PBEsol gives a sheet of HfSnSe2Te2 (+2.4% biaxial strain in its plane) (remark: doubtful) a mean density of states in a window of roughly ±0.2 eV centred on E_F of 0.240 states/eV per atom.

r2SCAN predicts that Ti₄C₃N (Pm3̄m) has a mean density of states in a window of roughly ±0.2 eV centred on E_F of 0.206 states/eV per atom.

LDA predicts that fcc Ti has a mean density of states in a window of roughly ±0.2 eV centred on E_F of 1.764 states/eV per atom and an average electron speed at the Fermi level of 3.390 10⁵ m/s.

PBE predicts that TiIn (P4/mmm) ([100] axis strained uniaxially by -0.75%) has a mean density of states in a window of roughly ±0.2 eV centred on E_F of 0.837 states/eV per atom, an average electron speed at the Fermi level of 3.567 10⁵ m/s, a strain-induced change in total energy of 0.499 meV/atom and an applied uniaxial stress (σ > 0 for tension) of -1.063 GPa.

PW91 gives Ru₃Ge (Pm3̄m) a mean density of states in a window of roughly ±0.2 eV centred on E_F of 1.685 states/eV per atom, an average electron speed at the Fermi level of 2.535 10⁵ m/s and a spin polarization near the Fermi level of -6.41 %.

LDA predicts that LiZrNbCu (Pmm2) has a mean density of states in a window of roughly ±0.2 eV centred on E_F of 0.776 states/eV per atom.

PW91 gives Sc3BPb (Pm-3m) (+1.5% shear strain between [110] and [001]) a mean density of states in a window of roughly ±0.2 eV centred on E_F of 0.272 states/eV per atom.

PBEsol predicts that a 2D slab of CuSnO₂ (remark: doubtful) has a mean density of states in a window of roughly ±0.2 eV centred on E_F of 0.238 states/eV per atom.